DFT results

compound  space group  theory  remark  energy of formation [eV per atom]
Al2Ga4P5Sb  Pm  RPBE+D3  doubtful: it includes the strain energy of another functional's geometry  -0.39